{"formula": "a free-standing (111) film of 3 cation layers cut from cubic P-43m ZrO2", "case": "bare, held to its symmetry", "xc": "r2SCAN+rVV10", "remark": "not checked against measurements", "relative energy of the parent bulk polymorph, referenced to bulk monoclinic P21/c [meV per cation]": 88.4}
{"formula": "polar o-phase (Pca21) HfO2 (111) film with 5 layers of metal ions and vacuum on both sides", "case": "polar axis: c, adsorbate: O as peroxide, atoms added per face per cell: 1, cell area: 45 Å²", "xc": "LDA on r2SCAN+rVV10 geometries", "remark": "not checked against measurements", "relative energy of the parent bulk polymorph, referenced to bulk monoclinic P21/c [meV per cation]": 48.6, "vacuum level offset ΔE_vac (positive polar face minus negative polar face) [eV]": -2.29}
{"formula": "polar o-phase (Pca21) Hf0.5Zr0.5O2 (001) film with 8 layers of metal ions and vacuum on both sides", "case": "clean slab, polar axis along c, alternating Hf/Zr layers, in-plane lattice constants optimized, areas and face polarity labels taken from the as-cut slab", "xc": "HSE06 on r2SCAN+rVV10 geometries", "remark": "not checked against measurements", "relative energy of the parent bulk polymorph, referenced to bulk monoclinic P21/c [meV per cation]": 67.1}